Calculated properties

Sc5PdZn4 (P4/mmm) | r2SCAN | mean atoms-in-molecules (AIM) basin volume for Sc: 12.0 Å³ | mean atoms-in-molecules (AIM) basin volume for Pd: 26.0 Å³ | mean atoms-in-molecules (AIM) basin volume for Zn: 24.4 Å³